First-principles data

With DFT-r2SCAN, we obtain for ZrMo₂O₈ in P-3m1 a magnetization M of 0.00 μ_B/atom.

With DFT-r2SCAN, we obtain for WMoO₃N in Pc a magnetization M of 0.00 μ_B/atom.

With DFT-r2SCAN, we obtain for LiW₂BO₈ in Pnn2 a magnetization M of 0.00 μ_B/atom.

Calculations on CuFeF₆ in P2₁/m with DFT-r2SCAN yield a magnetization M of 0.00 μ_B/atom.

Calculations on SrPt₃ in Pm-3m with DFT-r2SCAN yield a magnetization M of 0.00 μ_B/atom.

Calculations on BaPb in P4/mmm with DFT-PBE yield a magnetization M of 0.00 μ_B/atom.

With DFT-r2SCAN, we obtain for VOF in P2₁/c (remark: the magnetic order is undecided) a magnetization M of 0.67 μ_B/atom.

With DFT-r2SCAN, we obtain for RbNa2Zn3As3 in P63/mmc a magnetization M of 0.00 μ_B/atom.

With r2SCAN+rVV10, we obtain for PbSO4 in Ama2 a magnetization M of 0.00 μ_B/atom.

Calculations on UNiC2 in Amm2 with DFT-r2SCAN yield a magnetization M of 0.00 μ_B/atom.

Calculations on BaCu₂F₈ in I422 with DFT-r2SCAN yield a magnetization M of 0.00 μ_B/atom.

Calculations on Ba₃GeSi₂O₉ in Cm with DFT-r2SCAN yield a magnetization M of 0.00 μ_B/atom.

With r2SCAN+rVV10, we obtain for Tl₂Ba₂O₃ in R-3m a magnetization M of 0.00 μ_B/atom.

With DFT-r2SCAN, we obtain for BaH(NH₂) in P2₁/m a magnetization M of 0.00 μ_B/atom.

Calculations on Bi₄Be₃O₃ in P321 with r2SCAN+rVV10 yield a magnetization M of 0.00 μ_B/atom.

With DFT-r2SCAN, we obtain for Mg6Sn2Ge in P-3m1 a magnetization M of 0.00 μ_B/atom.